- P42/nmc-phase HfO$_{2}$ with 12.5% P cation substitution compensated by vacancies on 3.12% of the cation sites, stress-free, one quasi-random Hf27P4O64 cell: r2SCAN+rVV10 (remark: this method missed its lab check; the tetragonal cell is distorted, and is tetragonal only on average) mean static relative permittivity at constant strain 27.2, smallest principal component of the clamped static dielectric tensor 17.6, second-largest principal static permittivity at constant strain 27.8, ε$_{max}$^S (static, largest principal value) 36.2
- polar orthorhombic (Pca21) Hf0.5Zr0.5O2 with Sm on 18.8% of the cation sites and compensating vacancies on 4.69% of the O sites, stress-free, one quasi-random Hf13Zr13Sm6O61 cell: r2SCAN+rVV10 (remark: the polar phase is strongly distorted; a more distorted form of the stress-free polar phase is lower) mean static relative permittivity at constant strain 26.8, ε$_{11}$^S (static, a = long axis) 21.4, static dielectric constant along b at fixed strain 25.1, static dielectric tensor component ε$_{33}$ at fixed strain, with 3 along the polar axis c 33.9
- P42/nmc tetragonal Hf$_{0.5}$Zr$_{0.5}$O$_{2}$ containing 6.25% indium and 6.25% tantalum on the metal sites, stress-free, one quasi-random Hf14Zr14In2Ta2O64 cell: DFT (LDA) (remark: the same calculation in r2SCAN+rVV10 missed its lab check) mean static relative permittivity at constant strain 55.1, smallest principal component of the clamped static dielectric tensor 19.1, second-largest principal static permittivity at constant strain 68.6, ε$_{max}$^S (static, largest principal value) 77.8
- rutile TiO2 with 2 Ga for Ti and 1 O vacancy in 8 formula units, lowest arrangement found, (101) film clamped to the lattice of RuO2, space group P1, the ideal rutile cell's axes, single domain at 0 K and fixed strain: DFT-PBEsol (remark: the same calculation in r2SCAN+rVV10 missed its lab check; for one orientation of the dopants; undoped rutile TiO2 comes out much too soft) orientationally averaged static dielectric constant 80.8, out-of-plane static dielectric constant 84.3, static dielectric constant along a 107, static relative permittivity along the b axis 77.7, static dielectric constant along c 57.3
- SrSnO$_{3}$ perovskite, (001) film at +2% biaxial strain, space group Pnma, pseudocubic axes a ≤ b, single domain at 0 K and fixed strain: DFT-PBEsol (remark: not checked against measurements) orientationally averaged static dielectric constant 18.5, out-of-plane static dielectric constant 17.2, static dielectric constant along a 19.2, static relative permittivity along the b axis 19.2, static dielectric constant along c 17.2
- ZrO$_{2}$ (polar orthorhombic Pca2₁) doped with Ba on 6.25% of the cation sublattice and charge-balanced by vacancies on 3.12% of O sites, (111) film at 0% biaxial strain, one quasi-random Zr30Ba2O62 cell: DFT-PBEsol (remark: not checked against measurements) mean static relative permittivity at constant strain 27.4, ε$_{zz}$^S (static, z along the film normal) 28.6, orientationally averaged ε$_{∞}$ 5.43, ε$_{11}$^S (static, a = long axis) 24.2, static dielectric constant along b at fixed strain 27.6, static dielectric tensor component ε$_{33}$ at fixed strain, with 3 along the polar axis c 30.2
- polar orthorhombic (Pca21) ZrO2 with Ge on 6.25% of the cation sites and uncompensated vacancies on 3.12% of the O sites, stress-free, one quasi-random Zr30Ge2O62 cell: r2SCAN+rVV10 (remark: not checked against measurements) mean static relative permittivity at constant strain 26.4, orientationally averaged ε$_{∞}$ 5.10, ε$_{11}$^S (static, a = long axis) 25.1, static dielectric constant along b at fixed strain 25.9, static dielectric tensor component ε$_{33}$ at fixed strain, with 3 along the polar axis c 28.3
- HfO$_{2}$ (polar orthorhombic Pca2₁) doped with Sc on 12.5% of the cation sublattice and charge-balanced by vacancies on 3.12% of O sites, (111) film at 0% biaxial strain, one quasi-random Hf28Sc4O62 cell: DFT (LDA) (remark: not checked against measurements) mean static relative permittivity at constant strain 21.7, ε$_{zz}$^S (static, z along the film normal) 21.2, orientationally averaged ε$_{∞}$ 5.09, ε$_{11}$^S (static, a = long axis) 19.3, static dielectric constant along b at fixed strain 22.1, static dielectric tensor component ε$_{33}$ at fixed strain, with 3 along the polar axis c 23.6
- Y,Ge-codoped t-ZrO$_{2}$ (P42/nmc) with 12.5% Y and 6.25% Ge on the cation sublattice and 3.12% of O sites vacant for charge compensation, stress-free, one quasi-random Zr26Y4Ge2O62 cell: DFT (LDA) (remark: the same calculation in r2SCAN+rVV10 missed its lab check) mean static relative permittivity at constant strain 33.5, smallest principal component of the clamped static dielectric tensor 26.8, second-largest principal static permittivity at constant strain 33.5, ε$_{max}$^S (static, largest principal value) 40.2
- P42/nmc-phase ZrO$_{2}$ whose cation sites are 6.25% Sc and whose O sites are 1.56% vacant, the vacancies compensating the dopant, clamped to the polar phase's (001) plane at -3% biaxial strain, in its own lowest orientation, one quasi-random Zr30Sc2O63 cell: DFT (LDA) (remark: the same calculation in r2SCAN+rVV10 missed its lab check) mean static relative permittivity at constant strain 32.3, static relative permittivity perpendicular to the film (constant strain, fourfold axis normal to the film) 20.9, smallest principal component of the clamped static dielectric tensor 20.9, second-largest principal static permittivity at constant strain 35.4, ε$_{max}$^S (static, largest principal value) 40.7
- Hf$_{0.5}$Zr$_{0.5}$O$_{2}$ (monoclinic, P21/c), clamped to the polar phase's (001) plane at 0% biaxial strain, in its own lowest orientation, one quasi-random Hf16Zr16O64 cell: DFT-PBEsol (remark: not checked against measurements) mean static relative permittivity at constant strain 19.4, static ε^S$_{33}$ in the film frame, long axis along the normal and twofold axis in the plane 16.1, orientationally averaged ε$_{∞}$ 5.16, smallest principal component of the clamped static dielectric tensor 15.8, second-largest principal static permittivity at constant strain 20.7, ε$_{max}$^S (static, largest principal value) 21.8
- (100)-oriented TiO$_{2}$/SiO$_{2}$ superlattice in the rutile structure, 3 and 1 cation planes in turn, stress-free, space group P2/m, the ideal rutile cell's axes, single domain at 0 K and fixed strain: r2SCAN+rVV10 with PBEsol's Born charges and ε∞ (remark: this method missed its lab check; undoped rutile TiO2 comes out much too soft) orientationally averaged static dielectric constant 82.6, static k value (out of plane) 47.0, static dielectric constant along a 47.1, static relative permittivity along the b axis 51.7, static dielectric constant along c 149
- HfO$_{2}$ (polar orthorhombic Pca2₁) doped with Gd on 6.25% of the cation sublattice and charge-balanced by vacancies on 1.56% of O sites, (001) film at -2% biaxial strain, one quasi-random Hf30Gd2O63 cell: DFT-PBEsol (remark: not checked against measurements) mean static relative permittivity at constant strain 21.2, ε$_{zz}$^S (static, z along the film normal) 22.7, orientationally averaged ε$_{∞}$ 5.10, ε$_{11}$^S (static, a = long axis) 18.6, static dielectric constant along b at fixed strain 22.2, static dielectric tensor component ε$_{33}$ at fixed strain, with 3 along the polar axis c 22.7
- monoclinic (P21/c) Hf0.75Zr0.25O2 with Al on 12.5% of the cation sites and compensating vacancies on 3.12% of the O sites, stress-free, one quasi-random Hf21Zr7Al4O62 cell: r2SCAN+rVV10 mean static relative permittivity at constant strain 17.7, smallest principal component of the clamped static dielectric tensor 14.7, second-largest principal static permittivity at constant strain 18.2, ε$_{max}$^S (static, largest principal value) 20.3
- P42/nmc-phase Hf$_{0.5}$Zr$_{0.5}$O$_{2}$ whose cation sites are 6.25% Ca and whose O sites are 3.12% vacant, the vacancies compensating the dopant, stress-free, one quasi-random Hf15Zr15Ca2O62 cell: r2SCAN+rVV10 (remark: this method missed its lab check; the tetragonal cell is distorted, and is tetragonal only on average) mean static relative permittivity at constant strain 32.0, smallest principal component of the clamped static dielectric tensor 25.6, second-largest principal static permittivity at constant strain 30.4, ε$_{max}$^S (static, largest principal value) 40.0
- P42/nmc tetragonal HfO$_{2}$ containing 12.5% scandium and 12.5% niobium on the metal sites, stress-free, one quasi-random Hf24Sc4Nb4O64 cell: r2SCAN+rVV10 (remark: this method missed its lab check; the tetragonal cell is distorted, and is tetragonal only on average) mean static relative permittivity at constant strain 42.8, smallest principal component of the clamped static dielectric tensor 18.8, second-largest principal static permittivity at constant strain 47.8, ε$_{max}$^S (static, largest principal value) 61.9
- ZrO$_{2}$ (polar orthorhombic, Pca2_1) co-doped with La on 3.12% and Gd on 3.12% of cation sites, with charge-compensating vacancies on 1.56% of the O sublattice, stress-free, one quasi-random Zr30LaGdO63 cell: DFT (LDA) mean static relative permittivity at constant strain 25.2, ε$_{11}$^S (static, a = long axis) 21.7, static dielectric constant along b at fixed strain 26.4, static dielectric tensor component ε$_{33}$ at fixed strain, with 3 along the polar axis c 27.4
- polar o-Hf$_{0.5}$Zr$_{0.5}$O$_{2}$ co-doped on the cation sublattice with Ge (6.25%) and Ti (6.25%), stress-free, one quasi-random Hf14Zr14Ge2Ti2O64 cell: DFT-HSE06 (remark: the polar phase is strongly distorted) mean static relative permittivity at constant strain 29.5, ε$_{11}$^S (static, a = long axis) 19.9, static dielectric constant along b at fixed strain 31.5, static dielectric tensor component ε$_{33}$ at fixed strain, with 3 along the polar axis c 37.1
- perovskite BaTiO3, (001) film at +2% biaxial strain, space group Amm2, pseudocubic axes a ≤ b, single domain at 0 K and fixed strain: r2SCAN+rVV10 with PBEsol's Born charges and ε∞ (remark: this method missed its lab check; the cell is polar, so this may be a frozen ferroelectric's response) orientationally averaged static dielectric constant 63.7, out-of-plane static dielectric constant 137, static dielectric constant along a 27.1, static relative permittivity along the b axis 27.1, static dielectric constant along c 137
- Hf$_{0.5}$Zr$_{0.5}$O$_{2}$ (polar orthorhombic Pca2₁) doped with Sr on 3.12% of the cation sublattice and charge-balanced by vacancies on 1.56% of O sites, (001) film at -1% biaxial strain, one quasi-random Zr16Hf15SrO63 cell: DFT-PBEsol (remark: not checked against measurements) mean static relative permittivity at constant strain 23.5, ε$_{zz}$^S (static, z along the film normal) 25.1, orientationally averaged ε$_{∞}$ 5.27, ε$_{11}$^S (static, a = long axis) 20.7, static dielectric constant along b at fixed strain 24.8, static dielectric tensor component ε$_{33}$ at fixed strain, with 3 along the polar axis c 25.1
- P42/nmc-phase HfO$_{2}$ whose cation sites are 6.25% Sc and whose O sites are 1.56% vacant, the vacancies compensating the dopant, clamped to the polar phase's (111) plane at -3% biaxial strain, in its own lowest orientation, one quasi-random Hf30Sc2O63 cell: DFT (LDA) (remark: the same calculation in r2SCAN+rVV10 missed its lab check; the tetragonal cell is distorted, and is tetragonal only on average) mean static relative permittivity at constant strain 20.7, strain-clamped static relative permittivity normal to the film, c axis at about 55° to the normal 18.7, smallest principal component of the clamped static dielectric tensor 16.4, second-largest principal static permittivity at constant strain 21.4, ε$_{max}$^S (static, largest principal value) 24.3
- polar orthorhombic Hf$_{0.5}$Zr$_{0.5}$O$_{2}$ (space group Pca2_1) with 12.5% of the cations replaced by V and 6.25% of the anions replaced by N, stress-free, one quasi-random Hf14Zr14V4O60N4 cell: DFT-PBEsol mean static relative permittivity at constant strain 29.8, ε$_{11}$^S (static, a = long axis) 22.2, static dielectric constant along b at fixed strain 33.9, static dielectric tensor component ε$_{33}$ at fixed strain, with 3 along the polar axis c 33.4
- monoclinic (P21/c) ZrO2 with Al on 9.38% of the cation sites and V on 9.38% of the cation sites, stress-free, one quasi-random Zr26Al3V3O64 cell: DFT (LDA) mean static relative permittivity at constant strain 21.5, smallest principal component of the clamped static dielectric tensor 16.9, second-largest principal static permittivity at constant strain 22.9, ε$_{max}$^S (static, largest principal value) 24.6
- P42/nmc-phase Hf$_{0.5}$Zr$_{0.5}$O$_{2}$ whose cation sites are 6.25% Ga and whose O sites are 1.56% vacant, the vacancies compensating the dopant, clamped to the polar phase's (001) plane at -3% biaxial strain, in its own lowest orientation, one quasi-random Hf15Zr15Ga2O63 cell: r2SCAN+rVV10 (remark: this method missed its lab check) mean static relative permittivity at constant strain 42.5, static relative permittivity perpendicular to the film (constant strain, fourfold axis normal to the film) 17.7, smallest principal component of the clamped static dielectric tensor 17.7, second-largest principal static permittivity at constant strain 44.8, ε$_{max}$^S (static, largest principal value) 64.9
- O-deficient, Mn-doped monoclinic ZrO$_{2}$ (P21/c), 6.25% of cation sites holding Mn and 3.12% of O sites empty for charge neutrality, stress-free, one quasi-random Zr30Mn2O62 cell: DFT (LDA) mean static relative permittivity at constant strain 19.2, smallest principal component of the clamped static dielectric tensor 16.3, second-largest principal static permittivity at constant strain 19.9, ε$_{max}$^S (static, largest principal value) 21.4
- Hf$_{0.5}$Zr$_{0.5}$O$_{2}$ (polar orthorhombic Pca2₁) doped with Lu on 18.8% of the cation sublattice and charge-balanced by vacancies on 4.69% of O sites, stress-free, one quasi-random Hf13Zr13Lu6O61 cell: DFT-r2SCAN (remark: the polar phase is strongly distorted) mean static relative permittivity at constant strain 24.3, ε$_{11}$^S (static, a = long axis) 21.3, static dielectric constant along b at fixed strain 24.7, static dielectric tensor component ε$_{33}$ at fixed strain, with 3 along the polar axis c 26.9
- polar orthorhombic (Pca21) Hf0.5Zr0.5O2 with Al on 18.8% of the cation sites and compensating vacancies on 4.69% of the O sites, stress-free, one quasi-random Hf13Zr13Al6O61 cell: DFT-r2SCAN mean static relative permittivity at constant strain 22.2, ε$_{11}$^S (static, a = long axis) 20.4, static dielectric constant along b at fixed strain 22.7, static dielectric tensor component ε$_{33}$ at fixed strain, with 3 along the polar axis c 23.6
- rock-salt MgO with 4 Be for Mg in 16 formula units, one quasi-random cell, (001) film at -1% biaxial strain, space group P1, pseudocubic axes a ≤ b, single domain at 0 K and fixed strain: DFT-PBEsol (remark: the same calculation in r2SCAN+rVV10 missed its lab check; r2SCAN+rVV10 misses the rise in permittivity seen in real (Be,Mg)O films) orientationally averaged static dielectric constant 10.3, out-of-plane static dielectric constant 11.5, static dielectric constant along a 9.34, static relative permittivity along the b axis 9.96, static dielectric constant along c 11.5
- HfO$_{2}$ (polar orthorhombic Pca2₁) doped with Pr on 6.25% of the cation sublattice and charge-balanced by vacancies on 1.56% of O sites, stress-free, one quasi-random Hf30Pr2O63 cell: r2SCAN+rVV10 mean static relative permittivity at constant strain 21.7, ε$_{11}$^S (static, a = long axis) 19.4, static dielectric constant along b at fixed strain 22.9, static dielectric tensor component ε$_{33}$ at fixed strain, with 3 along the polar axis c 22.9
- P42/nmc Zr:HfO$_{2}$ (50% Zr on the cation sublattice, dopants filling adjacent (100) cation planes in sequence, indexed in the polar-phase cell), stress-free, Hf16Zr16O64 cell: DFT-r2SCAN (remark: the same calculation in r2SCAN+rVV10 missed its lab check; functionals disagree widely) mean static relative permittivity at constant strain 105.2, smallest principal component of the clamped static dielectric tensor 17.4, second-largest principal static permittivity at constant strain 128.5, ε$_{max}$^S (static, largest principal value) 169.7
- P42/nmc-phase Hf$_{0.5}$Zr$_{0.5}$O$_{2}$ whose cation sites are 12.5% La and whose O sites are 3.12% vacant, the vacancies compensating the dopant, stress-free, one quasi-random Hf14Zr14La4O62 cell: DFT-HSE06 (remark: the same calculation in r2SCAN+rVV10 missed its lab check; the tetragonal cell is distorted, and is tetragonal only on average) mean static relative permittivity at constant strain 40.7, smallest principal component of the clamped static dielectric tensor 30.1, second-largest principal static permittivity at constant strain 37.6, ε$_{max}$^S (static, largest principal value) 54.5
- monoclinic P21/c Hf$_{0.5}$Zr$_{0.5}$O$_{2}$ doped with 6.25% Ce on the cation sites, clamped to the polar phase's (111) plane at -1% biaxial strain, in its own lowest orientation, one quasi-random Hf15Zr15Ce2O64 cell: DFT-PBEsol (remark: not checked against measurements; the monoclinic phase is strongly distorted) mean static relative permittivity at constant strain 27.3, clamped out-of-plane static permittivity, long axis ≈55° and twofold axis ≈55° from the film normal, normal within its acute angle 25.4, orientationally averaged ε$_{∞}$ 5.28, smallest principal component of the clamped static dielectric tensor 18.2, second-largest principal static permittivity at constant strain 25.0, ε$_{max}$^S (static, largest principal value) 38.6